First-principles data

Calculations on an O atom (bonded to 4 Zn; 2.94 Å from the defect) at interstitial H (charge -1; as a hydroxyl; nearest metals Zn at 2.3 Å, Zn at 2.3 Å, Ga at 2.4 Å, Zn at 2.4 Å and Zn at 2.6 Å) in amorphous Ga-Zn oxide (Ga:Zn = 1:5) with LAK on r2SCAN geometries (remark: such values missed their lab check; a learned potential made the glass; it may ionize in a larger cell; metals trap two of the electrons, and in HSE06 such forms are almost never as stable as charge +1) yield an oxygen-17 quadrupolar coupling C_Q of 2.61 MHz. Calculations on an O atom (neighbours Ga at 1.91 Å (which has 3 O), Ga at 1.99 Å (5 O), Zn at 2.02 Å (4 O), In at 2.29 Å (5 O); 2.67 Å from the defect) at an O vacancy holding one H (charge -1; as H on metal; the missing O was bonded to 2 In, 1 Ga and 1 Zn; nearest metals In at 2.1 Å, Zn at 2.1 Å, Ga at 2.3 Å, In at 2.9 Å and Ga at 3.4 Å) in a-In–Ga–Zn–O with cation ratio In:Ga:Zn = 2:3:1 with LAK on r2SCAN geometries (remark: such values missed their lab check; a learned potential made the glass; it may ionize in a larger cell; metals trap two of the electrons, and in HSE06 such forms are almost never as stable as charge +1) yield an oxygen-17 quadrupolar coupling C_Q of -3.16 MHz and an asymmetry parameter of the nuclear quadrupole interaction of 0.54. Calculations on an O atom (bonded to 2 In and 2 Ga at 1.91 to 2.39 Å) in amorphous In-Ga-O with In:Ga = 1:2 (sample 3, generated by quenching, no defect introduced) with DFT-r2SCAN (remark: such values missed their lab check; a learned potential made the glass) yield an oxygen-17 quadrupolar coupling C_Q of 2.83 MHz and an asymmetry parameter of the nuclear quadrupole interaction of 0.08. Calculations on an O atom (bonded to 1 In and 2 Ga; to 2 In and 2 Ga without the defect; 2.81 Å from the defect) at an O vacancy (charge +2; the missing O was bonded to 3 In and 1 Ga; nearest metals Ga at 2.3 Å, In at 2.6 Å, In at 2.6 Å, In at 2.6 Å and Zn at 2.7 Å) in amorphous In-Ga-Zn oxide (In:Ga:Zn = 4:1:1) with HSE06 on r2SCAN geometries (remark: such values missed their lab check; a learned potential made the glass) yield an oxygen-17 quadrupolar coupling C_Q of 4.88 MHz. Calculations on an O atom (bonded to 2 In and 1 Zn; 3.21 Å from the defect) at an O vacancy holding one H (charge +1; as H on metal; the missing O was bonded to 4 In; nearest metals In at 2.0 Å, In at 2.3 Å, In at 2.5 Å, In at 2.9 Å and Zn at 3.4 Å) in amorphous In-Zn oxide (In:Zn = 5:1) with HSE06 on r2SCAN geometries (remark: such values missed their lab check; a learned potential made the glass) yield an oxygen-17 quadrupolar coupling C_Q of 2.67 MHz. Calculations on an O atom (bonded to 3 Ga at 1.84 to 1.96 Å) in amorphous Ga-Zn-O with Ga:Zn = 1:2 (sample 4, generated by quenching, no defect introduced) with DFT-r2SCAN (remark: such values missed their lab check; a learned potential made the glass) yield an oxygen-17 quadrupolar coupling C_Q of 3.95 MHz and an asymmetry parameter of the nuclear quadrupole interaction of 0.35. Calculations on an O atom (bonded to 2 Ga and 1 Zn at 1.80 to 2.00 Å) in a-In–Ga–Zn–O with cation ratio In:Ga:Zn = 1:3:2 (sample 6, generated by quenching, no defect introduced) with DFT-r2SCAN (remark: such values missed their lab check; a learned potential made the glass; the sign means little, as η is near 1) yield an oxygen-17 quadrupolar coupling C_Q of 5.47 MHz and an asymmetry parameter of the nuclear quadrupole interaction of 0.92. With HSE06 on r2SCAN geometries, we obtain for an O atom (bonded to 3 Ga; 3.10 Å from the defect) at an O vacancy holding one H (charge +1; as H on metal; the missing O was bonded to 1 In and 2 Ga; nearest metals Ga at 1.7 Å, Ga at 1.8 Å, In at 2.6 Å, Ga at 3.3 Å and In at 3.7 Å) in amorphous In-Ga-O with In:Ga = 1:5 (remark: such values missed their lab check; a learned potential made the glass) an oxygen-17 quadrupolar coupling C_Q of 5.59 MHz. With HSE06 on r2SCAN geometries, we obtain for an O atom (bonded to 2 In and 2 Zn; 3.74 Å from the defect) at interstitial H (charge -1; as a hydroxyl; nearest metals Zn at 2.3 Å, Zn at 2.4 Å, Zn at 2.7 Å, In at 2.7 Å and In at 3.0 Å) in amorphous In-Zn-O with In:Zn = 2:1 (remark: such values missed their lab check; a learned potential made the glass; it may ionize in a larger cell; metals trap two of the electrons, and in HSE06 such forms are almost never as stable as charge +1) an oxygen-17 quadrupolar coupling C_Q of -1.76 MHz. Calculations on an O atom (bonded to 3 In; to 4 In without the defect; 2.92 Å from the defect) at interstitial H (charge +1; as a hydroxyl; nearest metals In at 2.8 Å, In at 2.9 Å, In at 2.9 Å, In at 3.0 Å and In at 3.0 Å) in a-In–Ga–Zn–O with cation ratio In:Ga:Zn = 10:1:1 with HSE06 on r2SCAN geometries (remark: such values missed their lab check; a learned potential made the glass; includes a lasting rearrangement of the glass) yield an oxygen-17 quadrupolar coupling C_Q of 5.55 MHz. Calculations on an O atom (bonded to 2 In and 2 Ga; to 1 In and 2 Ga without the defect; 2.71 Å from the defect) at interstitial H (charge -1; as H on metal; nearest metals In at 1.8 Å, In at 1.9 Å, Ga at 2.9 Å, Ga at 3.0 Å and Ga at 3.1 Å) in a-In–Ga–Zn–O with cation ratio In:Ga:Zn = 3:2:1 with HSE06 on r2SCAN geometries (remark: such values missed their lab check; a learned potential made the glass; usually not the lowest form at this charge; includes a lasting rearrangement of the glass) yield an oxygen-17 quadrupolar coupling C_Q of 2.29 MHz. Calculations on an O atom (bonded to 3 Zn at 1.89 to 1.91 Å) in amorphous Ga-Zn oxide (Ga:Zn = 1:1) (defect-free, quenched sample 3) with HSE06 on r2SCAN geometries (remark: such values missed their lab check; a learned potential made the glass) yield an oxygen-17 quadrupolar coupling C_Q of 5.40 MHz. With DFT-r2SCAN, we obtain for an O atom (bonded to 1 Ga and 2 Zn at 1.82 to 1.94 Å) in a-In–Ga–Zn–O with cation ratio In:Ga:Zn = 1:1:2 (sample 7, generated by quenching, no defect introduced) (remark: such values missed their lab check; a learned potential made the glass) an oxygen-17 quadrupolar coupling C_Q of 5.44 MHz and an asymmetry parameter of the nuclear quadrupole interaction of 0.51. Calculations on an O atom (bonded to 5 Zn; 2.94 Å from the defect) at interstitial H (charge -1; as H on metal; nearest metals Zn at 1.6 Å, In at 1.9 Å, Zn at 2.7 Å, Zn at 3.0 Å and Zn at 3.1 Å) in amorphous In-Zn-O with In:Zn = 1:3 with HSE06 on r2SCAN geometries (remark: such values missed their lab check; a learned potential made the glass; usually not the lowest form at this charge) yield an oxygen-17 quadrupolar coupling C_Q of 2.48 MHz. With HSE06 on r2SCAN geometries, we obtain for an O atom (bonded to 1 Ga and 2 Zn; to 1 Ga and 3 Zn without the defect; 2.23 Å from the defect) at an O vacancy (charge +2; the missing O was bonded to 2 Ga and 2 Zn; nearest metals Ga at 1.9 Å, Zn at 2.4 Å, Ga at 2.4 Å, Zn at 2.5 Å and Zn at 3.6 Å) in a-In–Ga–Zn–O with cation ratio In:Ga:Zn = 2:1:3 (remark: such values missed their lab check; a learned potential made the glass; includes a lasting rearrangement of the glass) an oxygen-17 quadrupolar coupling C_Q of 5.46 MHz. With HSE06 on r2SCAN geometries, we obtain for an O atom (bonded to 3 Ga; to 2 Ga and 1 Zn without the defect; 3.95 Å from the defect) at interstitial H (charge +1; as a hydroxyl; nearest metals Ga at 2.5 Å, Ga at 2.6 Å, Ga at 2.6 Å, Ga at 2.7 Å and Ga at 3.3 Å) in amorphous Ga-Zn-O with Ga:Zn = 5:1 (remark: such values missed their lab check; a learned potential made the glass; includes a lasting rearrangement of the glass) an oxygen-17 quadrupolar coupling C_Q of 5.36 MHz.